First-principles data

compound, space group, case, functional, remark, result
Sn substituting for one Si atom in the outermost atomic layer of Si-terminated Mo3Si(110), -, -, RPBE on rescaled rev-vdW-DF2 geometries, the same calculation in rev-vdW-DF2 missed its lab check on pure metals, substitution energy referenced to solid α-Sn and solid Si 0.25 eV; ΔE_seg (this site minus the equivalent site at 3.2 Å depth) -1.58 eV
HF-induced Ge-Ge bond breaking in GeH(GeH3)(OH)-GeH3 (a germanium cluster model) in water, -, "extra explicit H2O: 3, etchant: 1 mol/L, pathway: direct, no adduct", ωB97M-V/C-PCM//B3LYP-D4, this method missed its lab check; the change with temperature is unreliable; ωB97M-V's barriers for Ge and SiGe are far above those from measured etch rates, per-bond log10 TST rate (rate in s⁻¹) for 1 M etchant at T = 80 °C -10.0
clean Mo(110), -, "one impact of a neutral 5 eV H atom, θ = 0° from the surface normal, impact parameter b = 0.87 Å (Mo, top layer) and 0.84 Å (Mo, depth 2.1 Å), T_slab = 0 K, depth = 0 at the topmost host atom, negative above", r2SCAN molecular dynamics, "the total energy wasn't well conserved; one trajectory, not a mean; leaves out the loss to the electrons, which may be larger", potential energy change at 9.5 fs -1.05 eV; potential energy change at 11.5 fs 0.97 eV; potential energy change at 17.2 fs -1.19 eV; potential energy change at 22.3 fs -2.09 eV; potential energy change at 28 fs -0.49 eV; potential energy change at 34.1 fs -0.07 eV
amorphous Al2O3 with 7.2 OH/nm², -, "methanethiol adsorbed, surface cell area 1.11 nm²", r2SCAN+rVV10, not checked against measurements; one patch of a glass that a learned potential made; the slab has a lower form, "energy of molecular adsorption, with negative values meaning bound -0.80 eV"
cobalt disilicide, Fm-3m, Fe_i, PBEsol + defect scattering theory, not checked against measurements, dρ_0/dc (c → 0) 8.52 μΩ cm per at.%
amorphous In-Ga-Zn-O (In:Ga:Zn = 2:2:1), -, "In atom (bonded to 5 O; 3.20 Å from the defect) at interstitial H (charge -1; as a hydroxyl; nearest metals Ga at 2.4 Å, In at 2.6 Å, In at 2.7 Å, In at 3.2 Å and In at 3.2 Å)", r2SCAN, "such values missed their lab check, which had only other elements; a learned potential made the glass; metals trap two of the electrons, and in HSE06 such forms are almost never as stable as charge +1; includes a lasting rearrangement of the glass", ¹¹⁵In quadrupolar coupling constant C_Q 298 MHz; quadrupolar asymmetry 0.32
InGaZnO4 (amorphous), -, "O atom (bonded to 1 In, 1 Ga and 1 Zn; to 2 In, 1 Ga and 1 Zn without the defect; 2.64 Å from the defect) at an O vacancy holding one H (charge +1; as H on metal; the missing O was bonded to 2 In and 1 Zn; nearest metals In at 2.0 Å, In at 2.2 Å, Zn at 2.6 Å, Ga at 3.4 Å and Ga at 3.6 Å)", r2SCAN, such values missed their lab check; a learned potential made the glass; includes a lasting rearrangement of the glass, ¹⁷O quadrupolar coupling constant C_Q 3.99 MHz; quadrupolar asymmetry 0.15
clean Rh(111), -, "C atom (bonded to 2 O and C) of intact adsorbed acetic acid, areal coverage of 1.01 per square nanometer", r2SCAN ΔSCF on r2SCAN+rVV10 geometries, not checked against measurements, work-function-corrected C 1s BE shift (adsorbate-free surface Φ added) relative to C bonded to 2 O and C in gas-phase AcOH -2.42 eV; initial-state contribution to the C 1s core-level shift relative to C bonded to 2 O and C in gas-phase AcOH (work function of the adsorbate-free surface added) 1.58 eV; final-state part of ΔBE(C 1s) vs. C bonded to 2 O and C in AcOH(g) (work function Φ of the adsorbate-free surface added) -4.00 eV